Crystal, Space group, Case, Functional, Remark, Result
SnLa4SbTe2, P2/m, -, BEEF-vdW, -, calculated VBM–CBM gap 0.00 eV
ZnMn6SiN2, P4/mmm, -, MACE-MPA-0 (machine-learned potential), -, elastic stiffness coefficient c44 64.99 GPa; Poisson's ratio (Hill) 0.275; polycrystalline longitudinal sound velocity 5.958 km s⁻¹; transverse elastic wave velocity in the polycrystal 3.317 km s⁻¹; Debye temperature ΘD from the average sound velocity 497.9 K
Pd4MoTi, C2/m, -, AM05, doubtful: it includes the strain energy of another functional's geometry, heat of formation -0.39 eV/atom
C6H10Cl4N4Pt, P-1, at 2 GPa, r2SCAN+D3(BJ), doubtful, orientationally averaged effective hole mass (harmonic average) 2.902 m0
Ni3Pt2Fe2, Cmmm, -0.5% axial strain in the [100] direction, GGA-PBEsol, -, "electronic density of states near the Fermi level (within about 0.2 eV) 1.147 states/eV per atom; DOS spin polarization near EF -50.65 %; largest atomic spin magnetic moment 2.612 Bohr magnetons; strain energy per atom 0.325 meV per atom; σ (uniaxial, tension positive) -1.159 GPa"
RuF2I2, Cmmm, -, r²SCAN, doubtful: the result may have an error that comes from the set-up or the analysis, largest atomic spin magnetic moment 1.232 Bohr magnetons
Ag2BaGe3, P6/mmm, -, HSE, without LO-TO splitting, highest-frequency Γ mode without LO–TO splitting 180 1/cm
VSn2Al3Ca3O14, P321, -, DD-r2SCANH, -, calculated VBM–CBM gap 4.12 eV
Si2CN4, Aea2, -0.5% axial strain in the [010] direction, GFN1-xTB (tight binding), -, calculated smallest direct gap 4.095 eV
anticotunnite Mg2Ge, -, -, r²SCAN, -, electronic density of states near the Fermi level (within about 0.4 eV) 0.150 states/eV per atom; energy difference ΔE with respect to the Fm-3m phase 93.78 meV per atom
AuRuSc2, P4/mmm, -, r²SCAN, -, electronic density of states near the Fermi level (within about 0.4 eV) 0.504 states/eV per atom
ordered Ga0.625Al0.375P, Amm2, "uniaxial [001] strain of -3%, laterally clamped", r²SCAN, -, calculated VBM–CBM gap 1.61 eV